DFT results

amorphous form of InGaZnO4, Zn atom (bonded to 4 O; 2.90 Å from the defect) at an O vacancy (charge +2; the missing O was bonded to 1 In and 2 Ga; nearest metals Ga at 1.9 Å, Ga at 2.2 Å, In at 2.3 Å, Zn at 2.8 Å and Zn at 2.9 Å) by DFT (r2SCAN) (remark: such values missed their lab check; a learned potential made the glass) -> zinc-67 quadrupolar coupling C_Q -18.7 MHz, quadrupole asymmetry parameter η 0.84